Calculated properties

crystal, space group, case, method, remark, result
Aurivillius-phase SrBi2Ta2O9, Cmc21, interstitial K, HSE06, -, minimum K–O interatomic distance in charge state +1 2.54 Å
reaction Ru(EtCp)(dmpd)* → Ru(CH3C(CH)CHC(CH2)CH3)(EtCp)* + H* on Ru(10-15), -, "dmpd: 2,4-dimethylpentadienyl", harmonic transition-state theory on r2SCAN+rVV10//rev-vdW-DF2, "the same calculation in rev-vdW-DF2 missed its lab check on barriers; an adsorbate's ring lies on the surface, and has nearly left its metal", base-10 logarithm of the per-site reverse rate constant in s⁻¹ at 300 °C and unit coverages -4.4
bare MgO(100) slab, -, "etch step SF4(g) → F (on 1 Mg) + SF3 (on 2 Mg and 1 O), with the surface's Mg-O parted (SF4 breaking its S-F bond), computational cell spanning 1.41 nm² in the surface plane", rev-vdW-DF2//r2SCAN+rVV10, not checked against measurements, reaction energy from separated reactants to product -0.73 eV
RuTi, Pm-3m, "Ir on Ti's site, rich limits set by the pure elements or spontaneous vacancies, ignoring other compounds", optB86b-vdW on r2SCAN geometries, not checked against measurements, "defect formation energy of dissolved Ir, Ru-rich chemical potentials, bulk Ir reference 0.90 eV; defect formation energy of dissolved Ir, Ti-rich chemical potentials, bulk Ir reference 2.43 eV"